First-principles data

Formula  Space group  Theory  Result  measured
RuCa3NaO6  R-3c  r²SCAN  shear modulus 63 GPa; Young's modulus 159 GPa  -
Ti4NiAg4  I4/mmm  r²SCAN  density 7.71 g/cm³; energy above competing phases 16 meV/atom; cohesive energy 3.98 eV/atom; states at Fermi level 0.54 per eV per atom  -
NaY3C2  P63/mmc  r²SCAN  shear modulus 16 GPa; Young's modulus 42 GPa  -
WSc4Lu2N8  Imm2  r²SCAN  formation energy -1.8 eV/atom  -
LiMg5Nb5O21S  P1  r2SCANh  volume 13 Å³/atom  -
Al4GaTi2Ge (112) surface  C2/m  GGA-PBEsol  work function 4.2 eV  -
ZnCuAgSiS4 (010) surface  Pc  r²SCAN  surface energy 0.3 J/m2  -
PbPtLi  F-43m  r2SCAN+rVV10  shear modulus 10 GPa; Young's modulus 28 GPa  -
CASN  Cc  an estimate of Ce³⁺'s light (r2SCAN+U ΔSCF and a learned potential's force constants)  estimated Stokes shift of Ce³⁺ 0.35 eV; estimated width of each of Ce³⁺'s two emission bands at 300 K 238 meV  -
Al2Ba2Se5  Pbca  r2SCAN+rVV10  bulk modulus 37 GPa  -
Cu3YO6  C2/m  r2SCAN+U+rVV10  theoretical least direct gap 0.85 eV  -
Hf4SiN2 (023) surface  Cmcm  r²SCAN  work function 3.5 eV  -
defect chalcopyrite zinc indium selenide  -  r2SCAN+rVV10  density 5.41 g/cm³; energy above competing phases -19 meV/atom; cohesive energy 3.28 eV/atom  density = 5.44 g/cm³ (defect chalcopyrite)
Al2C  P63/mmc  r²SCAN  density 2.79 g/cm³; energy above competing phases 99 meV/atom; cohesive energy 5.01 eV/atom  -
NiAs-type beryllium telluride (11-20) surface  P63/mmc  r2SCAN+rVV10  work function 5.8 eV  -
Cd6Na12Te11  Cm  r2SCAN+rVV10  volume 31 Å³/atom  -
orthorhombic silicon disulfide  Ibam  r2SCAN+rVV10, without spin-orbit coupling, at 300 K  density-of-states mass of the electrons 1.47 mₑ; density-of-states mass of the holes 3.13 mₑ  -
Sc2Nb2AlC2Cl  P63/mmc  r²SCAN  volume 15 Å³/atom  -
Ir9O  C2/m  r²SCAN  shear modulus 156 GPa; Young's modulus 406 GPa  -
Sn7Pb2Te10 (102) surface  P4/mmm  r2SCAN+rVV10  surface energy 0.4 J/m2  -
tungsten disilicide (15-1) surface  C2/m  r²SCAN  work function 5.0 eV  WSi2 (I4/mmm): work function = 4.62 eV
barium orthoarsenate  R-3m  r²SCAN  shear modulus 36 GPa; Young's modulus 94 GPa  -
InAlSiO5  Pnma  r²SCAN  density 4.54 g/cm³; energy above competing phases 85 meV/atom; cohesive energy 5.78 eV/atom  -
Hf15Ca16TeO48  P1  PBE0  net magnetic moment 0.0 μB/atom  -
chalcopyrite LiGaTe2  I-42d  derived from HSE06, and from the study of doping limits (r2SCAN, against HSE06's band edges)  span between the two doping limits 1.49 eV  -
Al2CuRh  Cmme  r2SCAN+rVV10  formation energy -0.7 eV/atom  -
InPt2P  P-4m2  r2SCAN+rVV10  volume 21 Å³/atom  -
ordered Ta0.4Nb0.6Re  P4/mmm  r²SCAN  net magnetic moment 0.0 μB/atom  -
WKTe2  P-1  r2SCAN+rVV10  formation energy -0.3 eV/atom  -
Nd11Se8S8  P-4  r²SCAN  formation energy -2.3 eV/atom  -
MnLi15O8  Pmm2  r²SCAN  formation energy -1.8 eV/atom  -
CdYPSe  P3m1  r2SCAN+rVV10  shear modulus 25 GPa; Young's modulus 67 GPa  -